Calculated properties

Q: What does r2SCAN with HSE06 band edges give for a H interstitial (H_i) in pyrochlore Tm2Ti2O7 (defect formation energy minimized over growth conditions) (remark: further charges may be stable)?
A: The E_form at the VBM (q = +1) is -1.78 eV, the E_form at the VBM (q = 0) is 1.95 eV and the E_form at the VBM (q = -1) is 4.81 eV.